First-principles data

Within PBEsol, the (10-10) surface of ScZrIn in P63/mmc (13.0 Å film) (remark: doubtful: the cells may differ in a second way, such as a distortion that only some of them made, so their differences needn't come from the stated change) is found to have an average DOS within approximately ±0.2 eV of the Fermi level of 1.332 states/eV per atom.
Within rev-vdW-DF2, the (11-20) hexagonal LaHg2 surface in P6/mmm (7.5 Å film) is found to have an average DOS within approximately ±0.2 eV of the Fermi level of 1.095 states/eV per atom.
Within PBEsol, the (001) orthorhombic YRuSn2 surface in Cmcm (14.7 Å film) is found to have an average DOS within approximately ±0.2 eV of the Fermi level of 0.567 states/eV per atom.
Within LDA, the (101) surface of SrRuGa in P4/nmm (15.1 Å film) is found to have an average DOS within approximately ±0.2 eV of the Fermi level of 0.618 states/eV per atom.
Within HISS, the (11-20) surface of Y2CuAl3 in P3m1 (6.6 Å film) is found to have an average DOS within approximately ±0.2 eV of the Fermi level of 0.495 states/eV per atom.
Within PBEsol, the (001) tetragonal Ti2Nb surface in I4/mmm (8.7 Å film) is found to have an average DOS within approximately ±0.2 eV of the Fermi level of 1.802 states/eV per atom.
Within PBEsol, the (10-10) trigonal Ta4Nb5 surface in P-3m1 (16.1 Å film) is found to have an average DOS within approximately ±0.2 eV of the Fermi level of 1.369 states/eV per atom.
the (101) tetragonal W3MoCr2 surface in P4/mmm (11.6 Å film) was studied in vdW-DF2, where its average DOS within approximately ±0.2 eV of the Fermi level equals 0.940 states/eV per atom.